Computed values

monoclinic Fe$_3$PtNi$_2$ in C2/m, No. 12 was studied in DFT (PBE), where its calculated band gap equals 0.0 eV.

tetragonal potassium hexabromostannate(IV) (under biaxial strain of +1.2% in the (001) plane) was studied in PBE+D3, where its calculated band gap equals 1.0 eV.